{"compound": "monoclinic Eu₂Pt₂In", "space_group": "C2/c", "method": "PBE", "heat of formation [eV per atom]": -0.92}